Compound & Space group & Theory & Result \\
\hline
trigonal OsPaCrO6 & No. 163 & r²SCAN+U & d_NN(Cr–O) 2.00 Å; d_NN(Os–O) 2.02 Å; d_NN(Pa–O) 2.18 Å \\
orthorhombic Sn5Pd3La2 & No. 72 & r2SCAN & La 5d projected DOS at the Fermi level (states/eV per La atom) 0.40; La 4f projected DOS at the Fermi level (states/eV per La atom) 0.12; Pd 4d projected DOS at the Fermi level (states/eV per Pd atom) 0.19; Sn 5s projected DOS at the Fermi level (states/eV per Sn atom) 0.058; Sn 5p projected DOS at the Fermi level (states/eV per Sn atom) 0.25 \\